Computed values

PET-OMAD-S (machine-learned potential) predicts that V8N in P42/mnm has a bulk modulus B of 194 GPa.
BEEF-vdW gives BaSr3Ir4 in #6 a formation enthalpy of -0.3 eV atom⁻¹.
TM predicts that the (10-10) face of MgIr2Sn2 in #164 (d_slab = 11.6 Å) has a work function φ of 4.6 eV.
MS0 gives substitutional Hf on the Ta site in TaRhAl2 in #123 (site fraction 1/8) an electronic density of states near the Fermi level (within about 0.4 eV) of 0.305 states/eV per atom.
r2SCAN+SOC predicts that neutral interstitial N in Sc2ZrGaN in #123 (supercell of 40 atoms) has an electronic density of states near the Fermi level (within about 0.4 eV) of 0.471 states/eV per atom.
DFT-HSE06 gives La2YLuO4Te2 in #38 a calculated energy gap of 2.2 eV.
DFT-r2SCAN gives a free-standing 2D crystal of AuCoF6 in #2 (3 monolayers) an electron affinity χ of 7.4 eV.
r2SCAN+rVV10 predicts that substitutional Bi on the Sb site in Sn2Sb2Te5 in #164 (site fraction 1/8) has a lattice parameter a of 4.377 Å, a lattice parameter c of 17.70 Å, a doped-site bond distance d_avg, averaged over the 6 nearest neighbours of 3.158 Å and a change in cell volume per atom of 0.549 %.